DFT results

Formula, Symmetry, Method, Result
Ba2RhO4, I41/acd, r2SCAN, bulk modulus K 116 GPa
RbLaGeSe4, P21, r2SCAN+rVV10, mean energy of the filled germanium 4s states measured from the valence band edge -9.37 eV; per-atom electron population of the occupied Ge(4p) states 2.3; per-atom electron population of the occupied Se(4p) states 4.6; mean energy of the filled selenium 4p states measured from the valence band edge -1.77 eV